DFT results

- TiPt2Se3Te3 (#156), lattice fixed to that of HfPt2Se3Te3: r2SCAN+D3(BJ) (remark: without LO-TO splitting) top optical phonon 269 cm⁻¹
- Sr2MgAs2 (#36): PET-MAD-S 1.6 (machine-learned potential) volume 28.8 Å³ per atom
- MnCoSe2 (#115): r2SCAN+rVV10 (remark: doubtful: it relaxed to a cell whose proportions differ from the given one's by over 8%) net moment 1.83 μB per atom
- Rb2In2SiGe3O12 (#1): SevenNet-0 (machine-learned potential) (remark: without LO-TO splitting) top optical phonon 931 cm⁻¹
- Ca2Y2AgAuTe6 (#38): DFT (r2SCAN) (remark: doubtful) mean electronic relative permittivity 8.964, long-wavelength refractive index (mean over directions) 2.994
- Ca2PdZn2 (#71): hybrid DFT (HSE06) energy of formation -0.48 eV per atom
- Mg3ZnSe3Te (#6): DFT (r2SCAN) computed smallest direct gap 2.569 eV
- Fe3CoSn8 (#89): LDA+SOC (remark: doubtful) net moment 0.11 μB per atom
- Sn2As2Te5 (#164): rVV10 (remark: without LO-TO splitting) top optical phonon 164 cm⁻¹
- GeSiO4 (#82), lattice fixed to that of SnSiO4: HSE06+BSE binding energy of the lowest direct exciton 1.660 eV, energy of the lowest bright exciton 5.358 eV, refractive index at 589 nm with excitons 1.533
- LaLu3O6 (#31), (100) biaxial strain, ε = +1%: SevenNet-0 (machine-learned potential) volume 13.1 Å³ per atom
- double perovskite LiLa2TaO6: vdW-DF (remark: doubtful: it includes the strain energy of another functional's geometry) energy of formation -3.34 eV per atom
- cubic perovskite RbTaO3: DFT-PBEsol (remark: without LO-TO splitting) top optical phonon 490 cm⁻¹
- In4TeS3 (Pm): DFT (r2SCAN) hole mass (harmonic mean over directions) 0.722 m_e, shear modulus (Hill average) 17.16 GPa, Young's modulus (Hill average) 41.33 GPa, highest zone-centre vibration of the computed cell 317.5 cm⁻¹, energy of mixing from InS and InTe in the Pnnm structure 29.88 meV/atom, Poisson's ratio (Hill average) 0.204
- In4AlGaN6 (#6), uniaxial strain ∥ [100]: +1%: GFN1-xTB (tight binding) (remark: without LO-TO splitting) top optical phonon 481 cm⁻¹
- hcp Ir (P63/mmc): hybrid DFT (HSE06) (remark: doubtful) mean Fermi velocity 6.976 10⁵ m/s
- MgHgTe2 (#122): PET-OMAD-S (machine-learned potential) (remark: without LO-TO splitting) top optical phonon 246 cm⁻¹
- Rb2LuAgCl6 (Fm-3m): DFT-PBEsol computed band gap 3.38 eV
- V6GaSb (#200), lattice fixed to that of V6SnSb: DFT-PBEsol density of states within about 0.2 eV of the Fermi level 1.685 states/eV per atom
- Y4C2SSe (P-6m2): DFT-PBEsol (remark: without LO-TO splitting) top optical phonon 527 cm⁻¹
- RbCsAu4P2 (I-4m2): PET-OMat-S (machine-learned potential) volume 34.5 Å³ per atom
- Ga4Al2P3As3 (#115), uniaxial strain ∥ [100]: +3%: DFT-PBEsol volume 21.8 Å³ per atom
- Ca2ZnO3 (#164): DD-RSH-CAM computed smallest direct gap 6.280 eV
- Sb2O2Se (#139): hybrid DFT (HSE06) (remark: without LO-TO splitting) top optical phonon 429 cm⁻¹